First-principles data

1. neutral complex [Te(C6H4O2)(OH)2] in water, seesaw, singlet, ligand bound by 2 phenolic O; ligand, in any protonation state: catecholate: B3LYP-D4/C-PCM with no outer waters maximum harmonic frequency ω_max 3738 cm^-1
2. neutral complex [Fe(C2H4NO2)(OH)(H2O)3] in water, octahedral, quintet, ligand bound by 1 amine N and 1 carboxyl O; ligand, in any protonation state: glycinate: B3LYP-D4/C-PCM with no outer waters maximum harmonic frequency ω_max 3838 cm^-1
3. aqueous species Ge(H3SiO4)2(OH)4²⁻, octahedral, singlet, ligand bound by 2 O, protonated at O ×6; ligand, in any protonation state: silicate: B3LYP-D4/C-PCM with no outer waters maximum harmonic frequency ω_max 3819 cm^-1
4. neutral complex [Ta(C7H4O3)(OH)3(H2O)] in water, distorted octahedral, singlet, ligand bound by 1 carboxyl O and 1 phenolic O; ligand, in any protonation state: salicylate: B3LYP-D4/C-PCM with no outer waters maximum harmonic frequency ω_max 3824 cm^-1